Simulation summary

Formula & System & Method & Atomic-sphere magnetic moment of the SiHO group at t = 7.86 fs [μB] & Atomic-sphere magnetic moment of the SiHO group at t = 16.75 fs [μB] & Atomic-sphere magnetic moment of the SiHO group at t = 28.75 fs [μB] & Atomic-sphere magnetic moment of the SiHO group at t = 43.75 fs [μB] & Atomic-sphere magnetic moment of the SiHO group at t = 63.25 fs [μB] & Atomic-sphere magnetic moment of the SiHO group at t = 88.75 fs [μB] \\
\hline
Si0.5Ge0.5(100)-(2×1), with one H on each dimer atom, then modified (added O: 3.3 per nm²) & recoil ejection of SiHO from the surface, kick along the outward normal to the group SiHO as a whole with ligands that it shared with its neighbours, which has 1 Si-Ge, 1 Si-O and 1 O-Si bonds to the surface and whose Si lies 1.36 Å below the highest atom, 1.22 nm² cell at 0 K, one trajectory after a recoil of 11.79 eV & r2SCAN molecular dynamics & 0.00 & 0.00 & 0.00 & 0.00 & 0.33 & 0.41 \\